{"formula": "tetragonal BeFe₂B₂", "sg": "P4/mbm, #127", "xc": "DFT (r2SCAN)", "volumetric mass density [g/cc]": 6.04, "cohesive energy per atom [eV atom⁻¹]": 5.41, "electronic DOS g(EF) [per eV per atom]": 0.255}
{"formula": "VMoF6", "sg": "P4/mmm", "xc": "r2SCAN+U+rVV10", "volumetric mass density [g/cc]": 3.41}
{"formula": "monoclinic FeMnP₄", "sg": "P2/m, #10", "xc": "DFT (PBE)", "volumetric mass density [g/cc]": 4.98, "decomposition energy (negative if stable) [meV atom⁻¹]": 26, "cohesive energy per atom [eV atom⁻¹]": 4.29, "electronic DOS g(EF) [per eV per atom]": 0.39}
{"formula": "hexagonal CrTlO₃", "sg": "P6₃22, #182", "xc": "r2SCAN+U", "volumetric mass density [g/cc]": 8.08, "decomposition energy (negative if stable) [meV atom⁻¹]": 135}
{"formula": "TlLuS2", "sg": "R-3m", "xc": "r2SCAN+rVV10", "volumetric mass density [g/cc]": 7.49, "decomposition energy (negative if stable) [meV atom⁻¹]": -44, "cohesive energy per atom [eV atom⁻¹]": 4.96}
{"formula": "orthorhombic LaBaNaTe₃", "sg": "Cmcm, #63", "xc": "DFT (PBE)", "volumetric mass density [g/cc]": 5.11, "decomposition energy (negative if stable) [meV atom⁻¹]": 94, "cohesive energy per atom [eV atom⁻¹]": 3.86}
{"formula": "Ac2FeCrO6", "sg": "R-3", "xc": "r2SCAN+U", "volumetric mass density [g/cc]": 8.73, "decomposition energy (negative if stable) [meV atom⁻¹]": 9}
{"formula": "orthorhombic BaRaSiS₄", "sg": "Pnma, #62", "xc": "r2SCAN+rVV10", "volumetric mass density [g/cc]": 4.53, "cohesive energy per atom [eV atom⁻¹]": 4.89}
{"formula": "BaTaO2F3", "sg": "P21", "xc": "r2SCAN+rVV10", "volumetric mass density [g/cc]": 6.66, "decomposition energy (negative if stable) [meV atom⁻¹]": 41, "cohesive energy per atom [eV atom⁻¹]": 6.37}
{"formula": "trigonal Ta₂BaKS₆", "sg": "P-3, #147", "xc": "DFT (r2SCAN)", "volumetric mass density [g/cc]": 4.96, "cohesive energy per atom [eV atom⁻¹]": 5.21, "electronic DOS g(EF) [per eV per atom]": 0.021}
{"formula": "Nb5C3Te4", "sg": "P-3m1", "xc": "DFT (PBE)", "volumetric mass density [g/cc]": 7.27, "decomposition energy (negative if stable) [meV atom⁻¹]": 44, "cohesive energy per atom [eV atom⁻¹]": 6.17, "electronic DOS g(EF) [per eV per atom]": 0.29}
{"formula": "ScAlO3", "sg": "R-3", "xc": "DFT (r2SCAN)", "volumetric mass density [g/cc]": 3.97, "decomposition energy (negative if stable) [meV atom⁻¹]": 69, "cohesive energy per atom [eV atom⁻¹]": 6.74, "observed": "ScAlO3 (perovskite, Pnma): density = 4.28 g/cm³"}
{"formula": "Sc5Ti3C2", "sg": "P-3m1", "xc": "DFT (PBE)", "volumetric mass density [g/cc]": 3.62, "decomposition energy (negative if stable) [meV atom⁻¹]": 38, "cohesive energy per atom [eV atom⁻¹]": 5.56, "electronic DOS g(EF) [per eV per atom]": 0.99}
{"formula": "manganosite (MnO)", "xc": "r2SCAN+rVV10", "volumetric mass density [g/cc]": 5.53, "cohesive energy per atom [eV atom⁻¹]": 5.07, "observed": "density = 5.37 g/cm³ (296 K), cohesive energy = 219 kcal/mol (six-coordinate structure)"}
{"formula": "MnP-type PtSi", "xc": "DFT (r2SCAN)", "volumetric mass density [g/cc]": 12.29, "decomposition energy (negative if stable) [meV atom⁻¹]": -32, "cohesive energy per atom [eV atom⁻¹]": 5.86, "electronic DOS g(EF) [per eV per atom]": 0.22, "observed": "density = 12.4 g/cm³ (orthorhombic, 298 K)"}
{"formula": "orthorhombic FeScSi", "sg": "Pnma, #62", "xc": "DFT (PBEsol)", "volumetric mass density [g/cc]": 5.02, "electronic DOS g(EF) [per eV per atom]": 1.09}
{"formula": "tetragonal Mn₂LuGe₂", "sg": "I4/mmm, #139", "xc": "DFT (r2SCAN)", "volumetric mass density [g/cc]": 8.18, "decomposition energy (negative if stable) [meV atom⁻¹]": -26, "cohesive energy per atom [eV atom⁻¹]": 4.21, "electronic DOS g(EF) [per eV per atom]": 0.58}
{"formula": "orthorhombic Hg₃Rb₂Te₄", "sg": "Ibam, #72", "xc": "DFT (PBE)", "volumetric mass density [g/cc]": 6.04, "decomposition energy (negative if stable) [meV atom⁻¹]": 12, "cohesive energy per atom [eV atom⁻¹]": 1.80}
{"formula": "triclinic PtBaCl₆", "sg": "P-1, #2", "case": "treated as non-magnetic", "xc": "r2SCAN+rVV10", "volumetric mass density [g/cc]": 4.27, "cohesive energy per atom [eV atom⁻¹]": 3.57}
{"formula": "ErMgSn", "sg": "I4/mmm", "xc": "DFT (PBE)", "volumetric mass density [g/cc]": 6.81, "decomposition energy (negative if stable) [meV atom⁻¹]": -59, "electronic DOS g(EF) [per eV per atom]": 0.36}
{"formula": "tetragonal InBiCs₂Br₆", "sg": "I4/m, #87", "xc": "DFT (r2SCAN)", "volumetric mass density [g/cc]": 4.34, "cohesive energy per atom [eV atom⁻¹]": 2.76}
{"formula": "hexagonal Ru₃CaB₂", "sg": "P6/mmm, #191", "xc": "DFT (r2SCAN)", "volumetric mass density [g/cc]": 7.65, "decomposition energy (negative if stable) [meV atom⁻¹]": 59, "cohesive energy per atom [eV atom⁻¹]": 5.84, "electronic DOS g(EF) [per eV per atom]": 0.69}
{"formula": "orthorhombic CaCoC₂H", "sg": "Amm2, #38", "xc": "DFT (r2SCAN)", "volumetric mass density [g/cc]": 4.09, "cohesive energy per atom [eV atom⁻¹]": 5.03, "electronic DOS g(EF) [per eV per atom]": 0.172}
{"formula": "Mn2VWO6", "sg": "P1", "xc": "r2SCAN+U", "volumetric mass density [g/cc]": 6.63, "decomposition energy (negative if stable) [meV atom⁻¹]": 61}
{"formula": "AgAlS2", "sg": "R-3m", "xc": "r2SCAN+rVV10", "volumetric mass density [g/cc]": 4.81, "decomposition energy (negative if stable) [meV atom⁻¹]": 78, "cohesive energy per atom [eV atom⁻¹]": 4.09, "observed": "AgAlS2 (chalcopyrite, I-42d): density = 3.94 g/cm³"}
{"formula": "CsRbKTe3", "sg": "Amm2", "xc": "r2SCAN+rVV10", "volumetric mass density [g/cc]": 3.78, "decomposition energy (negative if stable) [meV atom⁻¹]": 39, "cohesive energy per atom [eV atom⁻¹]": 2.68}
{"formula": "NaLiSiO3", "sg": "Pna21", "xc": "DFT (r2SCAN)", "volumetric mass density [g/cc]": 2.60, "decomposition energy (negative if stable) [meV atom⁻¹]": 22, "cohesive energy per atom [eV atom⁻¹]": 5.26}
{"formula": "monoclinic Au₃La₃As₄", "sg": "C2/m, #12", "xc": "DFT (r2SCAN)", "volumetric mass density [g/cc]": 8.38, "decomposition energy (negative if stable) [meV atom⁻¹]": 6, "cohesive energy per atom [eV atom⁻¹]": 4.46, "electronic DOS g(EF) [per eV per atom]": 0.14}
{"formula": "BiAgCs₂Br₆ double perovskite", "xc": "r2SCAN+rVV10", "volumetric mass density [g/cc]": 4.97, "decomposition energy (negative if stable) [meV atom⁻¹]": -5, "cohesive energy per atom [eV atom⁻¹]": 2.92}
{"formula": "rhombohedral TiBaO₃", "sg": "R-3m, #166", "xc": "DFT (r2SCAN)", "volumetric mass density [g/cc]": 5.74, "cohesive energy per atom [eV atom⁻¹]": 6.42, "observed": "TiBaO3 (tetragonal, P4mm): density = 6.016 g/cm³ (powder, X-ray density, XRD Rietveld)"}
{"formula": "monoclinic AuAg₂Cs₃Sb₂", "sg": "C2/m, #12", "xc": "DFT (r2SCAN)", "volumetric mass density [g/cc]": 5.82, "decomposition energy (negative if stable) [meV atom⁻¹]": -4, "cohesive energy per atom [eV atom⁻¹]": 2.53}
{"formula": "triclinic Y₄Ce₃O₁₂", "sg": "P-1, #2", "case": "treated as non-magnetic", "xc": "DFT (r2SCAN)", "volumetric mass density [g/cc]": 5.86, "cohesive energy per atom [eV atom⁻¹]": 7.07}